Q: What does scalar-relativistic r2SCAN give for the Na–Cu pair (neutral atoms, isolated) (lowest electronic state found, unrestricted calculation)?
A: The expectation value of S² (1 Å apart) is 0.44, the expectation value of S² (1.1 Å apart) is 0.22, the expectation value of S² (1.2 Å apart) is 0.00, the expectation value of S² (1.3 Å apart) is 0.00, the expectation value of S² (1.4 Å apart) is 0.00 and the expectation value of S² (1.5 Å apart) is 0.00.

Q: What does scalar-relativistic r2SCAN give for the Cu–As pair (neutral atoms, isolated) (lowest electronic state found, unrestricted calculation)?
A: The expectation value of S² (0.6 Å apart) is 0.00, the expectation value of S² (0.7 Å apart) is 0.00, the expectation value of S² (0.8 Å apart) is 0.00, the expectation value of S² (0.9 Å apart) is 0.00, the expectation value of S² (1 Å apart) is 2.01 and the expectation value of S² (1.1 Å apart) is 2.01.

Task: estimate the scalar-relativistic r2SCAN result for the Xe–Hg pair (neutral atoms, isolated) (lowest electronic state found, unrestricted calculation).
Answer: expectation value of S² (2.6 Å apart) 0.00, expectation value of S² (2.8 Å apart) 0.00, expectation value of S² (3 Å apart) 0.00, expectation value of S² (3.25 Å apart) 0.00, expectation value of S² (3.5 Å apart) 0.00 and expectation value of S² (3.75 Å apart) 0.00

Task: estimate the scalar-relativistic r2SCAN result for an isolated pair of neutral Co and Cd atoms (lowest electronic state found, spin-unrestricted).
Answer: expectation value of S² (0.3 Å apart) 0.75, expectation value of S² (0.35 Å apart) 0.75, expectation value of S² (0.4 Å apart) 0.77, expectation value of S² (0.45 Å apart) 3.76, expectation value of S² (0.5 Å apart) 0.76 and expectation value of S² (0.6 Å apart) 0.76

Q: What does scalar-relativistic r2SCAN give for the Rh–Au pair (neutral atoms, isolated) (lowest electronic state found, unrestricted calculation)?
A: The expectation value of S² (0.9 Å apart) is 2.02, the expectation value of S² (1 Å apart) is 2.03, the expectation value of S² (1.1 Å apart) is 2.02, the expectation value of S² (1.2 Å apart) is 6.01, the expectation value of S² (1.3 Å apart) is 6.01 and the expectation value of S² (1.4 Å apart) is 2.19.

Task: estimate the scalar-relativistic r2SCAN result for the Si–Y pair (neutral atoms, isolated) (lowest electronic state found, unrestricted calculation).
Answer: expectation value of S² (0.2 Å apart) 0.76, expectation value of S² (0.25 Å apart) 0.75, expectation value of S² (0.3 Å apart) 0.75, expectation value of S² (0.35 Å apart) 0.75, expectation value of S² (0.4 Å apart) 0.75 and expectation value of S² (0.45 Å apart) 0.75

Task: estimate the scalar-relativistic r2SCAN result for an isolated pair of neutral Cr and Mo atoms (lowest electronic state found, spin-unrestricted).
Answer: expectation value of S² (0.6 Å apart) 2.00, expectation value of S² (0.7 Å apart) 0.00, expectation value of S² (0.8 Å apart) 0.00, expectation value of S² (0.9 Å apart) 0.00, expectation value of S² (1 Å apart) 0.00 and expectation value of S² (1.1 Å apart) 0.00

Q: What does scalar-relativistic r2SCAN give for the Ni–Te pair (neutral atoms, isolated) (lowest electronic state found, unrestricted calculation)?
A: The expectation value of S² (0.7 Å apart) is 0.00, the expectation value of S² (0.8 Å apart) is 0.00, the expectation value of S² (0.9 Å apart) is 0.00, the expectation value of S² (1 Å apart) is 0.00, the expectation value of S² (1.1 Å apart) is 0.00 and the expectation value of S² (1.2 Å apart) is 2.01.

Task: estimate the scalar-relativistic r2SCAN result for the Se–Cd pair (neutral atoms, isolated) (lowest electronic state found, unrestricted calculation).
Answer: expectation value of S² (2.2 Å apart) 0.00 and expectation value of S² (2.4 Å apart) 0.00

Q: What does scalar-relativistic r2SCAN give for the N–Cu pair (neutral atoms, isolated) (lowest electronic state found, unrestricted calculation)?
A: The expectation value of S² (0.9 Å apart) is 2.01, the expectation value of S² (1 Å apart) is 2.01, the expectation value of S² (1.1 Å apart) is 2.01, the expectation value of S² (1.2 Å apart) is 2.01, the expectation value of S² (1.3 Å apart) is 2.01 and the expectation value of S² (1.4 Å apart) is 2.01.

Q: What does scalar-relativistic r2SCAN give for the Ca–Kr pair (neutral atoms, isolated) (lowest electronic state found, unrestricted calculation)?
A: The expectation value of S² (2 Å apart) is 0.00, the expectation value of S² (2.2 Å apart) is 0.00, the expectation value of S² (2.4 Å apart) is 0.00, the expectation value of S² (2.6 Å apart) is 0.00, the expectation value of S² (2.8 Å apart) is 0.00 and the expectation value of S² (3 Å apart) is 0.00.

Q: What does scalar-relativistic r2SCAN give for the P–Ge pair (neutral atoms, isolated) (lowest electronic state found, unrestricted calculation)?
A: The expectation value of S² (1.1 Å apart) is 0.76, the expectation value of S² (1.2 Å apart) is 0.76, the expectation value of S² (1.3 Å apart) is 0.76, the expectation value of S² (1.4 Å apart) is 0.76, the expectation value of S² (1.5 Å apart) is 0.76 and the expectation value of S² (1.6 Å apart) is 0.76.

Q: What does scalar-relativistic r2SCAN give for the Tc–Os pair (neutral atoms, isolated) (lowest electronic state found, unrestricted calculation)?
A: The expectation value of S² (1.4 Å apart) is 3.76, the expectation value of S² (1.5 Å apart) is 3.77, the expectation value of S² (1.6 Å apart) is 3.77, the expectation value of S² (1.8 Å apart) is 3.78 and the expectation value of S² (2 Å apart) is 3.80.

Q: What does scalar-relativistic r2SCAN give for the Cr–Rh pair (neutral atoms, isolated) (lowest electronic state found, unrestricted calculation)?
A: The expectation value of S² (0.6 Å apart) is 3.80, the expectation value of S² (0.7 Å apart) is 3.78, the expectation value of S² (0.8 Å apart) is 3.80, the expectation value of S² (0.9 Å apart) is 3.82, the expectation value of S² (1 Å apart) is 3.79 and the expectation value of S² (1.1 Å apart) is 3.83.

Task: estimate the scalar-relativistic r2SCAN result for the Cr–Pb pair (neutral atoms, isolated) (lowest electronic state found, unrestricted calculation).
Answer: expectation value of S² (2.2 Å apart) 7.29 and expectation value of S² (2.4 Å apart) 6.91

Task: estimate the scalar-relativistic r2SCAN result for the I–Xe pair (neutral atoms, isolated) (lowest electronic state found, unrestricted calculation).
Answer: expectation value of S² (0.35 Å apart) 0.75, expectation value of S² (0.4 Å apart) 0.75, expectation value of S² (0.45 Å apart) 0.75, expectation value of S² (0.5 Å apart) 0.75, expectation value of S² (0.6 Å apart) 1.75 and expectation value of S² (0.7 Å apart) 0.76

Q: What does scalar-relativistic r2SCAN give for the N–Ti pair (neutral atoms, isolated) (lowest electronic state found, unrestricted calculation)?
A: The expectation value of S² (1.4 Å apart) is 0.75.

Q: What does scalar-relativistic r2SCAN give for the O–Cu pair (neutral atoms, isolated) (lowest electronic state found, unrestricted calculation)?
A: The expectation value of S² (0.125 Å apart) is 0.75, the expectation value of S² (0.15 Å apart) is 0.75, the expectation value of S² (0.2 Å apart) is 0.75, the expectation value of S² (0.25 Å apart) is 0.75, the expectation value of S² (0.3 Å apart) is 0.76 and the expectation value of S² (0.35 Å apart) is 0.75.

Q: What does scalar-relativistic r2SCAN give for the He–Rh pair (neutral atoms, isolated) (lowest electronic state found, unrestricted calculation)?
A: The expectation value of S² (1.3 Å apart) is 0.77, the expectation value of S² (1.4 Å apart) is 0.78, the expectation value of S² (1.5 Å apart) is 0.82, the expectation value of S² (1.6 Å apart) is 0.92, the expectation value of S² (1.8 Å apart) is 1.16 and the expectation value of S² (2 Å apart) is 3.75.

Q: What does scalar-relativistic r2SCAN give for the Cl–Rb pair (neutral atoms, isolated) (lowest electronic state found, unrestricted calculation)?
A: The expectation value of S² (1.1 Å apart) is 2.00, the expectation value of S² (1.2 Å apart) is 0.00, the expectation value of S² (1.3 Å apart) is 0.00, the expectation value of S² (1.4 Å apart) is 2.00, the expectation value of S² (1.5 Å apart) is 2.00 and the expectation value of S² (1.6 Å apart) is 0.00.

Task: estimate the scalar-relativistic r2SCAN result for the Mg–V pair (neutral atoms, isolated) (lowest electronic state found, unrestricted calculation).
Answer: expectation value of S² (0.15 Å apart) 3.75, expectation value of S² (0.2 Å apart) 3.75, expectation value of S² (0.25 Å apart) 3.75, expectation value of S² (0.3 Å apart) 3.75, expectation value of S² (0.35 Å apart) 0.76 and expectation value of S² (0.4 Å apart) 0.76

Q: What does scalar-relativistic r2SCAN give for the Au–Tl pair (neutral atoms, isolated) (lowest electronic state found, unrestricted calculation)?
A: The expectation value of S² (1 Å apart) is 2.01, the expectation value of S² (1.1 Å apart) is 2.01, the expectation value of S² (1.2 Å apart) is 2.01, the expectation value of S² (1.3 Å apart) is 2.01, the expectation value of S² (1.4 Å apart) is 2.01 and the expectation value of S² (1.5 Å apart) is 2.01.

Task: estimate the scalar-relativistic r2SCAN result for an isolated pair of neutral H and Mo atoms (lowest electronic state found, spin-unrestricted).
Answer: expectation value of S² (0.05 Å apart) 8.76, expectation value of S² (0.07 Å apart) 8.76, expectation value of S² (0.1 Å apart) 8.75, expectation value of S² (0.125 Å apart) 8.75, expectation value of S² (0.15 Å apart) 8.75 and expectation value of S² (0.2 Å apart) 8.75

Q: What does scalar-relativistic r2SCAN give for an isolated pair of neutral Ar and Mo atoms (lowest electronic state found, spin-unrestricted)?
A: The expectation value of S² (3.25 Å apart) is 12 and the expectation value of S² (3.5 Å apart) is 12.

Q: What does scalar-relativistic r2SCAN give for the Cd–I pair (neutral atoms, isolated) (lowest electronic state found, unrestricted calculation)?
A: The expectation value of S² (2.4 Å apart) is 0.75 and the expectation value of S² (2.6 Å apart) is 0.76.

Task: estimate the scalar-relativistic r2SCAN result for the As–Se pair (neutral atoms, isolated) (lowest electronic state found, unrestricted calculation).
Answer: expectation value of S² (0.25 Å apart) 0.75, expectation value of S² (0.3 Å apart) 0.75, expectation value of S² (0.35 Å apart) 0.75, expectation value of S² (0.4 Å apart) 0.75, expectation value of S² (0.45 Å apart) 0.75 and expectation value of S² (0.5 Å apart) 0.75

Task: estimate the scalar-relativistic r2SCAN result for the He–Cl pair (neutral atoms, isolated) (lowest electronic state found, unrestricted calculation).
Answer: expectation value of S² (1.2 Å apart) 0.75, expectation value of S² (1.3 Å apart) 0.75, expectation value of S² (1.4 Å apart) 0.76, expectation value of S² (1.5 Å apart) 0.76, expectation value of S² (1.6 Å apart) 0.76 and expectation value of S² (1.8 Å apart) 0.76

Q: What does scalar-relativistic r2SCAN give for the Ca–Xe pair (neutral atoms, isolated) (lowest electronic state found, unrestricted calculation)?
A: The expectation value of S² (2 Å apart) is 0.00, the expectation value of S² (2.2 Å apart) is 0.00, the expectation value of S² (2.4 Å apart) is 0.00, the expectation value of S² (2.6 Å apart) is 0.00, the expectation value of S² (2.8 Å apart) is 0.00 and the expectation value of S² (3 Å apart) is 0.00.

Task: estimate the scalar-relativistic r2SCAN result for the Xe–Lu pair (neutral atoms, isolated) (lowest electronic state found, unrestricted calculation).
Answer: expectation value of S² (0.9 Å apart) 0.75, expectation value of S² (1 Å apart) 0.75, expectation value of S² (1.1 Å apart) 0.77, expectation value of S² (1.2 Å apart) 0.77, expectation value of S² (1.3 Å apart) 0.79 and expectation value of S² (1.4 Å apart) 3.76

Task: estimate the scalar-relativistic r2SCAN result for an isolated pair of neutral Ne atoms (lowest electronic state found, spin-unrestricted).
Answer: expectation value of S² (0.35 Å apart) 6.00, expectation value of S² (0.4 Å apart) 2.00, expectation value of S² (0.45 Å apart) 0.00, expectation value of S² (0.5 Å apart) 0.00, expectation value of S² (0.6 Å apart) 0.00 and expectation value of S² (0.7 Å apart) 0.00

Task: estimate the scalar-relativistic r2SCAN result for an isolated pair of neutral Al and Ni atoms (lowest electronic state found, spin-unrestricted).
Answer: expectation value of S² (0.2 Å apart) 0.76, expectation value of S² (0.25 Å apart) 0.76, expectation value of S² (0.3 Å apart) 0.76, expectation value of S² (0.35 Å apart) 0.76, expectation value of S² (0.4 Å apart) 0.75 and expectation value of S² (0.45 Å apart) 0.75

Task: estimate the scalar-relativistic r2SCAN result for an isolated pair of neutral Sb and Pt atoms (lowest electronic state found, spin-unrestricted).
Answer: expectation value of S² (0.9 Å apart) 0.75, expectation value of S² (1 Å apart) 0.75, expectation value of S² (1.1 Å apart) 0.76, expectation value of S² (1.2 Å apart) 3.76, expectation value of S² (1.3 Å apart) 3.76 and expectation value of S² (1.4 Å apart) 0.76